Calculated properties

* amorphous InGaZnO4, O atom (bonded to 4 In; 3.35 Å from the defect) at interstitial H (charge -1; as H on metal; nearest metals Zn at 1.8 Å, In at 1.8 Å, In at 2.6 Å, In at 3.2 Å and Ga at 3.3 Å): r2SCAN meta-GGA (remark: such values missed their lab check; a learned potential made the glass; usually not the lowest form at this charge; includes a lasting rearrangement of the glass; the sign means little, as η is near 1) nuclear quadrupole coupling constant C_Q of ¹⁷O 1.56 MHz, quadrupolar asymmetry 0.94